DFT results

At the r2SCAN meta-GGA level, a Si dangling bond (backed by three O) with added SH near the interface of SiO2 on Si0.5Ge0.5(001) strained to Si (3.2 Å into the amorphous SiO2 from interface 2) (remark: one site in one model; shallow levels aren't counted; a lower structure may be missing; its depth differs with its charge) shows a stable charge state q for EF anywhere in the Si0.5Ge0.5 band gap of 0.00 e. At the rev-vdW-DF2//r2SCAN+rVV10 level, the etch step (*Ge)GeF3 + HF(g) → *GeH + GeF4(g) (HF breaking the last Ge-Ge back bond; once the site has reacted with 2 F2) on slab of Ge(110) whose top-layer atoms are each capped with one F (1.36 nm² cell) (remark: r2SCAN+rVV10 missed its lab check on barriers) shows an E(TS) − E(adsorbed reactants) of 1.99 eV and a ΔETS vs. isolated reactants of 1.79 eV. At the optB88-vdW//rev-vdW-DF2 level, dissociation of adsorbed Al(C2H5)2 into adsorbed Al(C2H5) and C2H5 on Al/Cu-terminated η2-CuAl(001) (axis setting b < c < a) (remark: this method puts whole depositions too far uphill) shows a reaction energy for separately adsorbed reactants and products of -0.35 eV. At the r2SCAN meta-GGA level, Pb on Al's site in InAlP2 [P-4m2] shows a number of unpaired electrons in the +1 charge state of 0.0, a number of unpaired electrons in the 0 charge state of 1, a number of unpaired electrons in the -1 charge state of 0.0 and a m_loc(Pb), q = 0, PAW-sphere projection of 0.10 Bohr magnetons.